Within r2SCAN+rVV10 with HSE06 band edges, Ge_Mo in 3R-molybdenum disulfide (optimal growth conditions for doping, Ge at 0 eV and Mo at -1.77 eV on a chemical-potential scale where the pure elements are 0) (remark: the defect may not keep this charge in a larger cell; an unsure finite-size correction; not checked against measurements) is found to have a formation energy with Fermi level at valence band top (charge -3) of 6.93 eV.
Within r2SCAN with HSE06 band edges, Ga_Pb in PZT 50/50 (Pb2ZrTiO6) in R3m (site 3a, first shell 9 × O at 2.77 Å on average, in the dopant's best-case growth limit, with Ga at -1.48 eV and Pb at 0 eV versus their elemental reference phases) (remark: not checked against measurements) is found to have a formation energy with Fermi level at valence band top (charge +1) of 0.00 eV, a formation energy with Fermi level at valence band top (charge 0) of 2.38 eV, a formation energy with Fermi level at valence band top (charge -1) of 4.59 eV and a formation energy with Fermi level in mid gap of 1.94 eV.
Interstitial Mo in ferroelectric LiTaO3 in R3c (in the growth that favours it most, with chemical potentials relative to the elements of 0 eV for Mo) was studied in r2SCAN with HSE06 band edges (remark: a lower state may be missing; the guest may have taken a host atom's site; not checked against measurements), where its formation energy with Fermi level at valence band top (charge +3) equals -8.82 eV and its formation energy with Fermi level at valence band top (charge +2) equals -4.71 eV.
P_i in bixbyite indium oxide (atoms exchanged with reservoirs of the pure elements) was studied in HSE (remark: a lower state may be missing; not checked against measurements), where its formation energy with Fermi level at valence band top (charge +4) equals -7.46 eV and its formation energy with Fermi level at valence band top (charge +3) equals -5.28 eV.